Calculated properties

## Mo4N3 in Imm2, (110) surface
r²SCAN results
E_vac − E_F: 4.55 eV

## V5Ge4 in Pnma
PBEsol+DMFT at 600 K with a fixed double counting results
magnetic-ion share of the DMFT DOS at the gap edge where that share is smaller (0 if gapless or if a wide band sets the gap): 0.00 %

## Ba2Ru3O10 in C2/m
r²SCAN results
bulk elastic modulus: 115 GPa

## Mn3(AsO4)2 in P2_1/c
r²SCAN+U results
remark: the magnetic order is undecided
magnetic moment: 0.38 μB/atom

## BaSc2Si3O10 in P2_1/m
r²SCAN results
formation energy: -3.39 eV per atom

## rock-salt LaSb in Fm-3m
r²SCAN results
formation energy: -1.53 eV per atom
expt.: formation enthalpy = -70.8 kcal/mol (NaCl type)

## Y3ZnIn2 in P-3m1, (11-21) surface
r²SCAN results
remark: perhaps lowered by a distortion
surface energy σ: 1.10 J m-2

## TiTa4 in C2/m
r²SCAN results
magnetic moment: 0.00 μB/atom